Compound, Space group, Case, Functional, Remark, Result
WMoO6, P4mm, "V substituting for W, 1 in 4", PBE+U, doubtful, net μ_spin per cell 0.043 μ_B; maximum atom-resolved spin moment 0.004 μ_B
monoclinic As1 S3 Sb1, No. 12, "V(Sb)[0], 30-atom simulation cell", r2SCAN+D3(BJ), "doubtful: the moment doesn't fit the electron count, so bands are partly filled on this k-mesh", net μ_spin per cell 0.740 μ_B; maximum atom-resolved spin moment 0.067 μ_B
BeZn2S3, P3m1, "In substituting for Zn (site 2 of 2), 25% In", DFT-PBEsol, "doubtful: the moment doesn't fit the electron count, so bands are partly filled on this k-mesh", net μ_spin per cell 0.625 μ_B; maximum atom-resolved spin moment 0.095 μ_B
orthorhombic Al1 B1 N2, No. 26, "Hg(Al), dopant: Hg, 12.5%", PBE+D3, -, net μ_spin per cell 0.994 μ_B; maximum atom-resolved spin moment 0.323 μ_B
Heusler VCo2Sn, -, "Al(Sn), 1/8 substitution", DFT-r2SCAN, -, net μ_spin per cell 23 μ_B; maximum atom-resolved spin moment 1.468 μ_B
monoclinic Ca1 O8 Ta2 Zr1, No. 5, "W(Ta) (site 2 of 2), 1/4 substitution", DFT-PBEsol, -, net μ_spin per cell 1 μ_B; maximum atom-resolved spin moment 0.673 μ_B
trigonal Hf1 S5 Se1 Zr2, No. 156, "As(Se), 1/4 substitution", vdW-DF-C09, doubtful, net μ_spin per cell 0.479 μ_B; maximum atom-resolved spin moment 0.173 μ_B
rhombohedral K1 S2 Y1, No. 166, "As(S), dopant: As, 12.5%", PW91, -, net μ_spin per cell 0.931 μ_B; maximum atom-resolved spin moment 0.225 μ_B
schafarzikite-type NiSb2O4, -, "V(O)[0] (next to 2 Ni and 1 Sb), 28-atom simulation cell", r2SCAN+rVV10, not the ground state, net μ_spin per cell 8 μ_B; maximum atom-resolved spin moment 1.640 μ_B
rhombohedral K1 Pt2 Se3, No. 166, "V(K)[0], 24-atom simulation cell", DFT-PBE, doubtful, net μ_spin per cell 0.965 μ_B
TiSn2S4Se2, P-3m1, "neutral Ti vacancy, 36-atom cell", PBE+D3(BJ), "doubtful: the moment doesn't fit the electron count, so bands are partly filled on this k-mesh", net μ_spin per cell 1.157 μ_B; maximum atom-resolved spin moment 0.119 μ_B
Al2NP, R3m, "neutral P vacancy, 28-atom cell", DFT-PBE, -, net μ_spin per cell 0.926 μ_B; maximum atom-resolved spin moment 0.121 μ_B
tetragonal C4 Si3 Ti1, No. 115, "Sc(Ti), 1/4 substitution", DFT-PBEsol, doubtful, net μ_spin per cell 0.096 μ_B; maximum atom-resolved spin moment 0.012 μ_B
orthorhombic Br3 Cs2 I1 Pt1, No. 38, "Te(I), 1/4 substitution", r2SCAN+D3(BJ)-ATM, -, net μ_spin per cell 1 μ_B; maximum atom-resolved spin moment 0.259 μ_B
cubic Cs3AlF6, -, "V(Cs)[0] (6-fold site), 40-atom simulation cell", r2SCAN+D4, -, net μ_spin per cell 1 μ_B; maximum atom-resolved spin moment 0.103 μ_B
tetragonal Al1 N3 Sc2, No. 129, "Zn(Al), 1/8 substitution", DFT-PBE, doubtful, net μ_spin per cell 0.492 μ_B; maximum atom-resolved spin moment 0.080 μ_B
betaII-Li3VO4, -, "Cu(i)[0], 32-atom simulation cell", DFT-PBE, -, net μ_spin per cell 1 μ_B; maximum atom-resolved spin moment 0.346 μ_B
monoclinic Hf2 S3 Se5 Sn2, No. 6, "V(Se)[0] (site 4 of 5), 24-atom simulation cell", DFT-r2SCAN, doubtful, net μ_spin per cell 0.222 μ_B; maximum atom-resolved spin moment 0.048 μ_B
monoclinic Ge1 N8 Si5, No. 6, "V(N)[0] (site 3 of 8), 28-atom simulation cell", DFT-PBEsol, doubtful, net μ_spin per cell 0.458 μ_B; maximum atom-resolved spin moment 0.030 μ_B
SnSiO4, C2221, "neutral Si vacancy, 24-atom cell", PBE+D3, -, net μ_spin per cell 4 μ_B; maximum atom-resolved spin moment 0.639 μ_B
perovskite KNiF3, -, "O(F), dopant: O, 16.7%", DFT-PBE, "not the ground state; doubtful: the moment doesn't fit the electron count, so bands are partly filled on this k-mesh", net μ_spin per cell 3.71 μ_B; maximum atom-resolved spin moment 1.365 μ_B
orthorhombic O5 Se2 Zn1, No. 60, "N(O) (site 1 of 3), 1/20 substitution", DFT-PBEsol, -, net μ_spin per cell 0.992 μ_B; maximum atom-resolved spin moment 0.334 μ_B
rutile GeO2, P42/mnm, "N substituting for O, 1 in 16", BLYP, -, net μ_spin per cell 1 μ_B; maximum atom-resolved spin moment 0.577 μ_B
antifluorite Li2S, -, "Cd(Li), 1/32 substitution", DFT-r2SCAN, -, net μ_spin per cell 1 μ_B; maximum atom-resolved spin moment 0.194 μ_B
GaAl2As3, P3m1, "neutral As vacancy (next to 4 Al), 24-atom cell", DFT (LDA), "doubtful: the moment doesn't fit the electron count, so bands are partly filled on this k-mesh", net μ_spin per cell 0.777 μ_B; maximum atom-resolved spin moment 0.047 μ_B
CeZr3O8, Amm2, "Sc substituting for Zr (site 1 of 2), 1 in 6", DFT-PBEsol, -, net μ_spin per cell 1 μ_B; maximum atom-resolved spin moment 0.181 μ_B
KNaBr2F8, I422, "neutral Br interstitial, 24-atom cell", revPBE+D3(BJ), -, net μ_spin per cell 1 μ_B; maximum atom-resolved spin moment 0.431 μ_B
trigonal Al5 Ga1 N6, No. 156, "V(Al)[0] (site 1 of 5), 48-atom simulation cell", DFT-PBEsol, "doubtful: the moment doesn't fit the electron count, so bands are partly filled on this k-mesh", net μ_spin per cell 1.387 μ_B; maximum atom-resolved spin moment 0.311 μ_B
trigonal Al4 S1 Se2 Te1, No. 156, "Bi(Se) (site 2 of 2), 1/8 substitution", PBE+D3(BJ), "doubtful: the moment doesn't fit the electron count, so bands are partly filled on this k-mesh", net μ_spin per cell 0.542 μ_B; maximum atom-resolved spin moment 0.121 μ_B
monoclinic Ag2 Br3 Li1, No. 10, "Ni(Ag) (site 2 of 3), 1/8 substitution", DFT (LDA), "doubtful: the moment doesn't fit the electron count, so bands are partly filled on this k-mesh", net μ_spin per cell 1.111 μ_B; maximum atom-resolved spin moment 0.864 μ_B
monoclinic Ga3 O6 Sc1, No. 8, "V(Ga)[0] (site 1 of 3), 30-atom simulation cell", DFT-r2SCAN, -, net μ_spin per cell 3 μ_B; maximum atom-resolved spin moment 0.740 μ_B
monoclinic O2 Si1, No. 5, "Al(Si) (site 3 of 4), dopant: Al, 12.5%", DFT-PBEsol, -, net μ_spin per cell 1 μ_B; maximum atom-resolved spin moment 0.229 μ_B